First-principles data

crystal  space group  system  functional  theoretical band gap [eV]  experiment
YZnSn intermetallic  P63/mmc, no. 194  +1% biaxial (0001) strain at constant perpendicular cell length  HSE  0.00  -
Li5MnPt6  Immm  spins ferromagnetic  HSE  0.00  -
Ti3Ni2Si3Ge  Cm, no. 8  fixed Hf3Ni2Si3Ge cell  r²SCAN-L  0.00  -
Pb4CdS3Se2  R3m  +0.75% biaxial strain in the (11-20) plane  HSE  0.96  -
C2I4O2Pt2  C2/c, no. 15  -1.6% (010) biaxial strain  HSE06+D3(BJ)  2.58  -
yttrium aluminum silicide (Y2AlSi)  Amm2, no. 38  -  HSE  0.00  -
C14H8S2  P21/c  -  DD-RSH-CAM  4.56  -
scheelite CaWO4  -  +3% axial strain in the [001] direction  GW (G0W0@PBE)  6.12  -
2H-MoTe2  -  under +1.5% shear between [11-20] and [0001]  LAK  0.94  unstrained MoTe2 (P63/mmc): band gap 1.0 eV (indirect, bulk)
NbAg4 intermetallic  I4/m, no. 87  -  DFT-LDA  0.00  -
nickel germanide (NiGe)  C2/m, no. 12  +1.5% (001) biaxial strain  DFT-LDA  0.00  -
FeO2Br  C2/m, no. 12  -  PBEsol+DMFT  2.31  -